Calculations on an O atom (neighbours Ga at 1.88 Å (which has 4 O), Zn at 2.00 Å (3 O), Zn at 2.10 Å (4 O), In at 2.18 Å (5 O); 2.97 Å from the defect) at an O vacancy (charge +2; the missing O was bonded to 1 In, 1 Ga and 2 Zn; nearest metals Zn at 2.2 Å, In at 2.5 Å, Ga at 2.7 Å, Zn at 3.0 Å and In at 3.5 Å) in amorphous InGaZnO4 cooled from the melt at 3 K/ps (smeared by 1 eV, energy axis anchored to the peak position measured for ZnO) with r2SCAN with half a core hole (remark: such values missed their lab check; a learned potential made the glass; includes a lasting rearrangement of the glass) yield a photon energy at which the O K-edge absorption cross section first reaches 0.25 Mb of 532.23 eV, a center of gravity of the O K-edge absorption from 528 to 548 eV of 538.69 eV, an O K-edge NEXAFS peak position (1st of 2) of 535.5 eV and an energy of the 2nd of 2 peaks in the O K-edge XANES of 538.0 eV.